SnCsClI₂ (Pmmm), -1.5% uniaxial strain along [010] by PBE → lattice parameter a 4.664 Å, cell length b 5.452 Å, c 8.559 Å, mass density 4.127 g/cm^3, mean distance to the closest neighbouring atom 3.215 Å, shortest Cl–neighbor distance in the first coordination shell 2.726 Å
Ge4SSe2Te (Pm), +1.5% uniaxial strain along [100] by r2SCAN+rVV10 → lattice parameter a 4.638 Å, cell length b 3.830 Å, c 11.01 Å, mass density 5.161 g/cm^3, mean distance to the closest neighbouring atom 2.526 Å, shortest Se–neighbor distance in the first coordination shell 2.554 Å
HfSi3C4 (P3m1), at 5 GPa by r2SCAN → lattice parameter a 3.152 Å, c 21.13 Å, mass density 5.675 g/cm^3, mean distance to the closest neighbouring atom 1.917 Å, shortest C–neighbor distance in the first coordination shell 1.857 Å, maximum first-shell bond length around carbon 2.156 Å
Mo₂W₂S₇Se (Cm), +0.5% uniaxial strain along [001] by PBE+D3(BJ) → lattice parameter a 24.98 Å, cell length b 3.164 Å, c 5.510 Å, mass density 6.745 g/cm^3, mean distance to the closest neighbouring atom 2.413 Å, shortest S–neighbor distance in the first coordination shell 2.397 Å
IrRu₄ (Cm), +1.5% uniaxial strain along [010] by PBEsol → lattice parameter a 9.698 Å, cell length b 2.740 Å, c 10.24 Å, mass density 14.60 g/cm^3, mean distance to the closest neighbouring atom 2.624 Å, shortest Ir–neighbor distance in the first coordination shell 2.622 Å
SnTe5, sheet by PBEsol → lattice parameter a 3.876 Å, cell length b 12.65 Å, mean distance to the closest neighbouring atom 2.926 Å, thickness between the outermost atoms 7.290 Å
AlGa₃N₄ (P3m1) by PBE → lattice parameter a 3.195 Å, c 10.39 Å, mass density 5.282 g/cm^3, mean distance to the closest neighbouring atom 1.942 Å, shortest Ga–neighbor distance in the first coordination shell 1.957 Å, maximum first-shell bond length around gallium 1.983 Å
SnTiPb₂O₆ (P4/mmm), at 6 GPa by PBE → lattice parameter a 4.012 Å, c 7.972 Å, mass density 8.761 g/cm^3, mean distance to the closest neighbouring atom 2.133 Å, shortest Pb–neighbor distance in the first coordination shell 2.774 Å, maximum first-shell bond length around lead 2.883 Å
AlGaInN₃ (P3m1), -0.75% biaxial strain in the (0001) plane by PBEsol → lattice parameter a 3.241 Å, c 16.15 Å, mass density 5.730 g/cm^3, mean distance to the closest neighbouring atom 1.943 Å, shortest Ga–neighbor distance in the first coordination shell 1.920 Å, maximum first-shell bond length around gallium 1.978 Å
V₂SiGe (Pmmm) by PBEsol → lattice parameter a 3.261 Å, cell length b 3.753 Å, c 4.347 Å, mass density 6.324 g/cm^3, mean distance to the closest neighbouring atom 2.486 Å
Sb₂O₅ (P2₁/c) by r2SCAN → lattice parameter a 9.792 Å, cell length b 4.848 Å, c 7.208 Å, mass density 6.706 g/cm^3, mean distance to the closest neighbouring atom 1.939 Å, cell angle beta (conventional cell) 110.5 degrees; vs expt.: Sb2O5 (C2/c): density = 6.7 g/cm³
MgZnO2 (P3m1) by PBEsol → lattice parameter a 3.230 Å, c 15.78 Å, mass density 4.252 g/cm^3, mean distance to the closest neighbouring atom 1.973 Å
Ge (P43212), +0.75% uniaxial strain along [110] by PBE → lattice parameter a 6.033 Å, c 7.154 Å, mass density 5.559 g/cm^3, mean distance to the closest neighbouring atom 2.523 Å, shortest Ge–neighbor distance in the first coordination shell 2.523 Å, maximum first-shell bond length around germanium 2.554 Å; vs expt.: Ge (γ, tP12, P43212): density = 5880 kg/m³ (metastable, decompressed from high pressure); unstrained Ge (st12, P43212): a = 5.93, c = 6.98 Å
Sn₄FeEr (Pmma) by PBE → lattice parameter a 9.586 Å, cell length b 4.185 Å, c 7.176 Å
InNiCu₂F₇ (Imma) by PBE+U → lattice parameter a 7.686 Å, cell length b 10.83 Å, c 7.115 Å
Pb₃Sn₃C₄Ge₂ (P3m1) by rev-vdW-DF2 → lattice parameter a 3.897 Å, c 19.82 Å, mass density 7.460 g/cm^3, mean distance to the closest neighbouring atom 2.308 Å, shortest Ge–neighbor distance in the first coordination shell 2.570 Å, maximum first-shell bond length around germanium 2.800 Å